Calculated properties

compound & space group & system & method & remark & result & experiment \\
\hline
K2MnSe2 & Ibam & Zn substituting for Mn, sublattice concentration 1/6 & r2SCAN & not the ground state & theoretical widest gap near the Fermi level 2.021 eV; theoretical gap between filled and empty levels 2.021 eV & - \\
(10-10)-oriented SrAu6Ge surface & R-3m & film 9.9 angstroms in thickness & WC & - & work function 4.12 eV & - \\
Sr2MgPoO6 & C2/m & Br substituting for Po, 1 in 4 & r2SCAN & - & substitution energy 5.31 eV & - \\
Ba3Sr3Mg3Zn2HgN3 & Pmmm & - & PET-OMat-S (machine-learned potential) & - & volume 26.7 Å³ per atom & - \\
HfIrCuAl & F-43m & - & r2SCAN+SOC & - & density of states within about 0.4 eV of the Fermi level 0.533 states/eV per atom & - \\
D022 titanium trialuminide & I4/mmm & - & PBEsol & - & lattice constant a 3.813 Å; lattice constant c 8.566 Å & a = 3.85, c = 8.59 Å (D0_22) \\
InGa4BP6 & Cm & - & PBEsol & - & mean electron mass 0.25 electron masses & - \\
NiGeO3 & R-3 & - & PBEsol & - & bulk modulus 210 GPa & - \\
TlCuSe & P4/nmm & neutral Se antisite on the Tl site, calculated in a cell of 24 atoms & LC-ωPBE & doubtful: a missing or small moment may come from starting with too little spin, or none & net spin moment of the cell 0.000 μB; largest spin moment on one atom 0.000 μB & - \\
RbAuF6 & R-3 & neutral F self-interstitial, calculated in a cell of 24 atoms & r2SCAN+D3(BJ) & - & net spin moment of the cell 1 μB; largest spin moment on one atom 0.598 μB & - \\
Y2ScGaN & P4/mmm & neutral Ga-on-N antisite, 30-atom cell, from the pure elements & r2SCAN+D3(BJ) & - & defect formation energy 7.33 eV & - \\
Ba3Lu2O6 & I4/mmm & - & WC & - & mean electron mass 1.09 electron masses & - \\
Hf2Zr2MoC5 & R3m & neutral C monovacancy (site 1 of 5), 30-atom simulation cell, with respect to the elemental phases & PBEsol & - & defect formation energy 0.94 eV & - \\
(10-10)-oriented SrAu2AgAl2 surface & P-3m1 & film 11.5 angstroms in thickness & r2SCAN & - & surface energy 1.28 J/m² & - \\
magnesium chromate (MgCrO4) & C2/m & neutral O monovacancy (site 2 of 5), calculated in a cell of 24 atoms & r2SCAN & - & net spin moment of the cell 2 μB; largest spin moment on one atom 1.495 μB & - \\
ScIn2N3 & P-3m1 & Ti substituting for Sc, sublattice concentration 1/4 & r2SCAN & - & theoretical widest gap near the Fermi level 1.143 eV; theoretical gap between filled and empty levels 0.000 eV & - \\
(010)-oriented LuYO4 surface & Cm & film 9.1 angstroms in thickness & HSEsol+SOC & - & electron affinity 1.13 eV & - \\
IrGe2 & C2/m & - & AM05 & doubtful & density of states within about 0.4 eV of the Fermi level 0.347 states/eV per atom & - \\
MgAl2Se3S & Cm & - & GW (G₀W₀@HSE06) & - & theoretical band gap 3.94 eV & - \\
ordered Ga0.5Al0.5P0.5As0.5 & Cm & - & PBEsol & doubtful & static permittivity 12.5 & - \\
Zr4CoPd & P4/mcc & (101) surface, 6.2 Å film & PET-OMat-S (machine-learned potential) & - & surface energy 1.56 J/m² & - \\
lanthanum sesquiselenide (La2Se3) & P2_1/m & As substituting for Se (4-fold site), sublattice concentration 1/24 & r2SCAN+rVV10 & - & substitution energy 2.52 eV & - \\
MgSc2In & Cmcm & - & SG4 & - & density of states within about 0.4 eV of the Fermi level 0.809 states/eV per atom & - \\
BaPbRhGe2 & Fmm2 & - & PBEsol & - & density of states within about 0.4 eV of the Fermi level 0.425 states/eV per atom; shear modulus (Hill average) 35.81 GPa; Young's modulus (Hill average) 93.28 GPa; Poisson's ratio (Hill average) 0.302; longitudinal speed of sound in a polycrystal 3.853 km/s; transverse speed of sound in a polycrystal 2.051 km/s & - \\